r2SCAN-D4/SMD//B3LYP-D4 with 12 explicit outer waters run on the aqueous equilibrium [Pt(CH3N5)(OH)(H2O)2]⁺ ⇌ [Pt(CH2N5)(OH)(H2O)2] + H⁺, ligand, in any protonation state: 5-aminotetrazolate (remark: the same calculation in ωB97M-V/SMD missed its lab check; the method's mean absolute error on like measurements is 2.6 log units) finished: pKa at 25 °C = 2.1
ωB97X-D3(BJ) run on gaseous Cr(CO)4(NH3)⁻, doublet, anion of: amminetetracarbonylchromium finished: Hirshfeld charge on the Cr atom = 0.11 e, least positive Hirshfeld charge on one carbonyl ligand = -0.34 e, most positive Hirshfeld charge on one carbonyl ligand = -0.31 e, Hirshfeld charge on the ammine ligand = 0.18 e, Hirshfeld spin population on the Cr atom = 0.48, lowest Hirshfeld spin population on one carbonyl ligand = 0.00
r2SCAN+rVV10 run on H-covered Si(110) with one adatom bound to each topmost Si, etch step (*Si)(*SiH)2SiH + F2(g) → (*Si)(*SiH)2SiF + HF(g) (F2 replacing H), 1.25 nm² surface cell (remark: not checked against measurements; the molecule's second half may instead land elsewhere or escape) finished: reaction energy (from the separated reactants to the adsorbed products, before desorption) = -6.78 eV, desorption energy of the gaseous product = 0.13 eV
r2SCAN run on non-crystalline In–Ga–Zn oxide with [In]:[Ga]:[Zn] = 3:1:1, Zn atom (bonded to 5 O; 2.06 Å from the defect) at an O vacancy with one H 4.0 Å away (charge -1; as H on metal; the missing O was bonded to 2 In and 2 Zn; the metals nearest to the vacant site are Ga at 1.6 Å, In at 1.6 Å, Zn at 2.1 Å, Ga at 3.2 Å and Zn at 3.4 Å) (remark: such values missed their lab check; a learned potential made the glass; it may ionize in a larger cell; metals trap two of the electrons, and in HSE06 such forms are almost never as stable as charge +1) finished: quadrupole coupling C_Q of ⁶⁷Zn = -35.5 MHz, field-gradient asymmetry η = 0.48
r2SCAN run on interstitial O in a stack of amorphous Al2O3 between TiN(001) electrodes with 5.2 more O per nm², 3.6 Å from the electrode's outer plane at interface 1, in the amorphous Al2O3, 8.6×10¹³ per cm² (remark: one site in one model; includes another atom's leaving its site; includes a wider rearrangement of the stack; only one void was searched; not checked against measurements) finished: formation energy at the electrode's Fermi level (against O2 molecules) = -2.03 eV
r2SCAN on HSE06 geometries run on orthorhombic Si2N2O (Cmc2_1), carbon-phosphorus pair (C(N)–P(Si)), charge -1, spin 1/2, about C1 symmetry, nucleus: C with 1 P at 1.71 Å and 2 Si at 1.77 Å, part of the defect, 1.71 Å from the atom with the most spin (remark: this charge is never the stable one; in a test radical the isotropic part was over 25% off the all-electron value) finished: isotropic ¹³C hyperfine coupling a = 6.11 MHz, axial ¹³C hyperfine coupling b (A∥ = a + 2b) = 1.60 MHz
PBEsol on HSE06 geometries run on wurtzite AlN (P6_3mc), gallium-lithium pair (Ga(Al)–Li(Al)), charge -1, spin 1/2, about Cs symmetry, nucleus: Al with 4 N at 1.87 to 1.91 Å, 1.88 Å from the atom with the most spin, mean of 2 alike (remark: the isotropic part lacks core polarization) finished: isotropic ²⁷Al hyperfine coupling a = -19.7 MHz, axial ²⁷Al hyperfine coupling b (A∥ = a + 2b) = 0.78 MHz
HSE06 run on orthorhombic HfO2 (Pca2_1), fluorine-hydrogen pair (F(O)–H(i)), charge -1, spin 1/2, on the O site with 3 Hf at a mean 2.10 Å, about C1 symmetry, nucleus: O with 4 Hf at 2.10 to 2.24 Å, 3.93 Å from the atom with the most spin (remark: this charge is never the stable one; the electron may be partly the host's own) finished: isotropic ¹⁷O hyperfine coupling a = -12.4 MHz, axial ¹⁷O hyperfine coupling b (A∥ = a + 2b) = -3.64 MHz, quadrupole coupling eQVzz/h of ¹⁷O = -1.43 MHz, field-gradient asymmetry η = 0.36, net spin on the atom (in its Voronoi cell) = 0.061 electrons, net s spin on the atom (in its PAW sphere) = 0.001 electrons
DD-r2SCAN run on alpha-Al2O3, oxygen-site fluorine, net magnetization 1 μB (q = 0), 0 μB (q = -1) (remark: one charge is never the lowest (negative U); it has rearranged away from the named sites; one vibration describes it poorly; such barriers missed their lab check, and real ones can be far lower) finished: classical capture barrier from the configuration-coordinate curves (electron capture at charge 0) = 0.02 eV, Marcus capture barrier (electron capture at charge 0) = 0.04 eV
r2SCAN run on orthorhombic Rh2Si (Pnma), structure type Co2Si, b < a < c, shear plane (010), shear direction [100], all other σ_ij = 0 finished: true shear stress (at 1.4% shear strain) = 1.91 GPa, true shear stress (at 3.5% shear strain) = 4.70 GPa, true shear stress (at 7% shear strain) = 8.90 GPa, true shear stress (at 10.5% shear strain) = 12.2 GPa, true shear stress (at 12.2% shear strain) = 13.2 GPa, true shear stress (at 14% shear strain) = 13.7 GPa
RPBE//r2SCAN+rVV10 run on bare rutile SnO2(110), etch step SOCl2(g) → Cl (on 1 Sn) + SOCl (on 1 O and 1 Sn) (SOCl2 breaking its S-Cl bond), 1.29 nm² cell (remark: not checked against measurements; sensitive to the slab's thickness) finished: reaction energy (from the separated reactants to the product) = -1.18 eV
HSE06-D3(BJ)//r2SCAN+rVV10 run on otherwise hydrogen-terminated Ge(110) surface, reaction SnCl3* + H* → SnCl2* + HCl(g) (elimination from an adsorbed fragment; the group's Cl leaves with the other site's H) at two bonded surface atoms (Ge-SnCl3 and Ge-H), 1.36 nm² surface cell (remark: not checked against measurements; no saddle was found; the path's product lies well above the lowest) finished: activation barrier = 2.04 eV
PBEsol ΔSCF on r2SCAN+rVV10 geometries run on bare 4H-SiC(11-20), S atom (in C2H5S; bonded to C, and to Si of the surface) of reacted EtSH (split into C2H5S (on Si) and H (on C)), 0.93 nm⁻² coverage (remark: its lab check passed, but had no case like this; other products may be lower) finished: core-level S 2p3/2 binding energy (from the vacuum level of the adsorbate-free surface, calibrated to one measured line) = 167.10 eV
RPBE//r2SCAN+rVV10 run on N-adsorbed Nb(110) (θ = 3.3 N/nm², initially adsorbate-free surface), reaction 1/2 N2(g) → N(surface), 0.92 nm² surface cell (remark: r2SCAN+rVV10 missed its lab check) finished: mean reaction energy (from zero up to this coverage) = -2.25 eV, mean reaction energy (from 1.1 per nm² up to this coverage) = -2.20 eV
r2SCAN run on substitutional Sn on the Nb site in amorphous Ni60Nb40, averaged over the different sites (remark: this method missed its lab check; a learned potential made the glass; only 1 site gave a value; sites were chosen for an easy hop of the host's atom) finished: activation energy of the vacancy hop relative to Nb's own (barrier difference less binding) = -0.33 eV
HSE06 on r2SCAN geometries run on cubic BN (F-43m) with Be on 1.56% of the B sites (1.3×10²¹ cm⁻³), periodic array of neutral dopants, at the undoped r2SCAN lattice, no spin-orbit coupling (remark: not checked against measurements) finished: Fermi level below the valence band edge = 0.206 eV, Fermi level below the conduction band edge = 5.900 eV